Calculated properties

## tetragonal MnRhGa2 in #123
r²SCAN results
largest spin moment within a sphere: 3.56 μB